Calculated properties

Formula & Symmetry & Case & Theory & Remark & Result \\
\hline
Mn diffusion within the Σ5 symmetric tilt grain boundary with (310) boundary plane and [001] tilt axis in fcc Ir & - & - & DFT (PBEsol) & the same calculation in r2SCAN missed its lab check & segregation energy, E$_{seg}$, with respect to the most stable bulk site in Ir (negative for attraction) 0.09 eV \\
charge-neutral 180° domain wall in single-layer PbSnTe$_{2}$ of the SnS type, Sn and Te above and Pb and Te below & - & two domain walls in 10 unit cells, started at a row with the metal on top & r²SCAN+rVV10 & not checked against measurements; the walls overlap; the wall may be at a saddle, and functionals differ widely & wall line energy γ$_{DW}$ (negative values indicate a preference for stripes) 6.17 meV/Å; maximum polar displacement between domain walls normalized to the single-domain value 0.71 \\
HF(ads) → F(ads) + H(ads) on Al$_{3}$Ti(110) (Al termination) with 15.0 F nm⁻² preadsorbed & - & periodic surface cell of 1.4 square nanometres & harmonic transition-state theory on rev-vdW-DF2 & this method missed its lab check on clean surfaces' barriers; the surface itself rearranges; the layer rearranges into a higher form than its reference, and a lower one may exist; an adsorbed state may be short-lived; the layer has a lower arrangement that the search missed; the barrier may be too high, as the path starts above the reactants' lowest state; counts from the reactant's rearranged layer; the top may be too high, as its layer is in a higher form than the reactant's; may include a further rebuilding of the surface; a lower path, on which other bonds change too, may exist; the saddle is mainly another motion than the bond's breaking & base-10 logarithm of the per-site reverse rate constant in s⁻¹ at 300 °C and unit coverages -15.5 \\
MgZnO2 & Pmc21 & interstitial Ni, an ordered alloy & DD-RSH-CAM & a lower state may be missing; less sure for a partly filled d or f shell; the host's gap may be too wide; this method missed its lab check & (+/2+) level relative to the valence band maximum 5.10 eV; (+/2+) level's depth below the conduction band minimum 0.64 eV; (0/+) level relative to the valence band maximum 5.48 eV; donor ionization energy (0/+) 0.25 eV \\
interstitial H near the β-Ga$_{2}$O$_{3}$($\bar{2}$01)/a-Al$_{2}$O$_{3}$ interface & - & 4.7 Å deep in the amorphous Al$_{2}$O$_{3}$ measured from interface #1, number of bonds: 1 to O for charge +1 e, 2 to Al for charge -1 e & r2SCAN meta-GGA & one site in one model; shallow levels aren't counted; its depth differs with its charge & stable charge across the gap of β-Ga2O3 1 e \\
rhombohedral LaAlO3 & R-3c & vacancy of La next to interstitial H, charge -2, C2 symmetry & r2SCAN meta-GGA & - & H–O bond length at the defect 0.970 Å; total spin magnetic moment 0 Bohr magnetons \\
CH$_{3}$C(O)CHCCH$_{2}$(ads) → CH$_{2}$CCHC(CH$_{2}$)O(ads) + H(ads) on RuAl(110) with mixed Al/Ru termination & - & - & optB88-vdW//rev-vdW-DF2 & not checked against measurements & surface reaction energy ΔE, each adsorbate in its own cell -0.06 eV \\
Al (aluminum) & Fm$\bar{3}$m, no. 225 & $\mathrm{He_{i}}$ center, another low-energy configuration, He with 4 neighboring Al, 1.72 Å from the closest Al site of the perfect crystal & r²SCAN+rVV10 on rescaled r²SCAN geometries & not checked against measurements & energy above the r2SCAN ground-state configuration (He coordinated by 6 Al, ZPE not included) 0.11 eV \\
gaseous Se(OH)(OiPr) & - & name: hydroxo(isopropoxo)selenium & binary-encounter-Bethe (BEB) theory on G0W0 levels//ωB97X-D3(BJ) & this method missed its lab check & total electron ionization (EI) cross-section maximum 16.5 Å² \\
clean (110) facet of RuO$_{2}$ & - & ordered monolayer of the sulfonic acid C4H10O3S (R-SO3H → RSO3* + H*, R = butyl, H* on a surface anion), surface density 5.1 molecules per nm², 2 in each cell & optB88-vdW on rev-vdW-DF2 geometries & not checked against measurements; r2SCAN+rVV10's magnetism here may be an artefact; noisy by about 0.05 eV & substrate work function before coating 5.75 eV \\
Co_6/β-Si$_{3}$N$_{4}$(10$\bar{1}$0), NH$_{2}$ density 4.5 nm⁻², NH density 4.5 nm⁻² & - & most stable configuration found, no reaction with the surface & DFT (PBEsol) & the same calculation in r2SCAN+rVV10 missed its lab check; may include a change of the surface itself; an atom lies within the surface & binding energy per atom relative to isolated adatoms (positive = bound) 2.46 eV \\
α-cristobalite SiO$_{2}$(101) surface with 4.9 OCH$_{3}$ groups per nm² & - & Al atom (in C2H6Al; bonded to 2 C, and to 2 O of the surface) of reacted AlMe3 (split into C2H6Al (on O) and C2H6 (with CH3 from the slab, with no bond to the surface)), coverage = 0.61/nm2 & HSE06 ΔSCF on r²SCAN+rVV10 geometries & its lab check passed, but had no case like this; its calibration, in a metal, may not carry over; other products may be lower & Al 2p3/2 core-level binding energy (CLBE, from the surface's pre-adsorption vacuum level, aligned to one measured peak) 77.76 eV \\
gaseous WF6(SMe2) & - & name: (dimethyl sulfide)hexafluorotungsten & binary-encounter-Bethe (BEB) theory on G0W0 levels//ωB97X-D3(BJ) & not checked against measurements & Maxwellian electron-impact ionization rate coefficient at T$_{e}$ = 2 eV 1.5e-16 m³/s; Maxwellian electron-impact ionization rate coefficient at T$_{e}$ = 3 eV 1.7e-15 m³/s; Maxwellian electron-impact ionization rate coefficient at T$_{e}$ = 5 eV 1.5e-14 m³/s; Maxwellian electron-impact ionization rate coefficient at T$_{e}$ = 10 eV 1e-13 m³/s \\
amorphous oxide of Ga and Zn in the atomic ratio 2:1 & - & O atom (of a hydroxyl; neighbours Ga at 1.93 Å (which has 5 O), Zn at 2.08 Å (5 O), Zn at 2.16 Å (5 O); H at 0.973 Å; 0.97 Å from the defect) at interstitial H (charge +1; as a hydroxyl; nearest metals Zn at 2.4 Å, Ga at 2.4 Å, Ga at 2.5 Å, Zn at 2.6 Å and Ga at 2.7 Å) & r2SCAN meta-GGA & not checked against measurements; a learned potential made the glass; without the cell's charged background, about 0.2 eV higher per unit of positive charge; with the core hole its sign may differ & initial-state O 1s core-level binding energy shift relative to the O average in the defect-free film 0.78 eV; O 1s binding energy shift in the initial-state approximation, relative to the same atom without the defect 1.88 eV \\
RuSi & Pm-3m & Mn migration by the vacancy mechanism, on Ru's site, paired with a vacancy of Ru & optB86b-vdW on r²SCAN geometries & the same calculation in r2SCAN missed its lab check; an upper bound; sensitive to the numerical settings & diffusion activation energy at constant vacancy concentration 4.14 eV \\
GaAs (110) surface, otherwise clean & - & reaction AsH2C(CH3)3(g) + CH3* → AsHC(CH3)3* + CH4(g) (exchange with a surface group; the molecule's H atom bonds to the surface group's C atom, and the rest of the molecule stays on the surface) at a surface Ga atom, neighbouring As site occupied by H, cell area 1.35 nm² & RPBE//r²SCAN+rVV10 & not checked against measurements & activation energy from the adsorbed state 1.22 eV; energy of the transition state above the separated reactants 1.18 eV; E$_{a}$,rev (from adsorbed products) 1.48 eV \\